| compound | symmetry | case | theory | remark | result | measured |
|---|---|---|---|---|---|---|
| orthorhombic NbVN$_2$ | Pmm2 | -1% uniaxial deformation along [100] | PBEsol | - | computed energy gap 0.00 eV | - |
| orthorhombic TlSbZr$_2$O$_6$ | Amm2 | - | MACE-MPA-0 (machine-learned potential) | - | formation energy -2.52 eV/atom | - |
| WMoS$_4$ | - | 2D sheet, both in-plane lattice constants changed by +1.5% | HSE06@PBE | - | electron affinity (EA) 3.98 eV | - |
| 19H-silicon carbide | - | - | RPBE+D3 | - | computed energy gap 1.98 eV | SiC (2H, P63mc): band gap 3.33 eV |
| monoclinic Hg$_3$S$_2$Se | C2 | - | PBE+D3(BJ) | - | atomic volume 24.6 Å^3/atom | - |
| GeSnSSe | P4/mmm | - | PBE | - | crystallographic density D$_x$ 5.241 g cm⁻³; mean distance to the closest neighbouring atom 2.871 Å; lattice constant a 4.060 Å; cell parameter along the c axis 5.811 Å; average distance from the Ge site to its 6 nearest neighbors 2.883 Å | - |
| monoclinic TaVS$_5$ | P2/m | under 2 GPa pressure | PBEsol | - | electronic density of states near the Fermi level (within about 0.4 eV) 0.470 states/eV per atom | - |
| Al₈Cu₂PtRu | C222 | biaxially strained by -2.25% in the (001) plane | TPSS | - | electronic density of states near the Fermi level (within about 0.4 eV) 0.404 states/eV per atom | - |
| MoCoSi | F-43m | - | MS2 | - | electronic density of states near the Fermi level (within about 0.2 eV) 1.020 states/eV per atom; mean carrier speed at the Fermi energy 2.105 10⁵ m/s; maximum site-projected spin moment 0.411 μB | - |
| orthorhombic PbSiCSn | Pmm2 | -1% uniaxial deformation along [010] | rev-vdW-DF2 | doubtful | strain-induced change in total energy 0.671 meV per atom | - |
| ZrCu | P4/nmm | - | EAM (force field) | - | atomic volume 16.5 Å^3/atom | - |
| rhombohedral Cd$_2$SeTe | R3m | +3% (0001) biaxial strain | PBEsol | - | lowest Γ-point phonon frequency excluding acoustic modes (imaginary reported as negative) 31.03 cm^-1 | - |
| tin(IV) sulfide | - | 2D sheet, both in-plane lattice constants changed by +3% | PBE | - | IP 6.99 eV | - |
| tetragonal Ge$_9$Si | I-4m2 | - | PET-OMAD-S (machine-learned potential) | - | atomic volume 22.5 Å^3/atom | - |
| SnSiO4 | Cmmm | +1% biaxial strain in the (010) plane, other dimensions held | PBE | - | computed smallest valence-to-conduction band gap at the same k-point 1.843 eV | - |
| La3ScN | Pm-3m | - | PBEsol | - | lowest Γ-point phonon frequency excluding acoustic modes (imaginary reported as negative) 76.34 cm^-1 | - |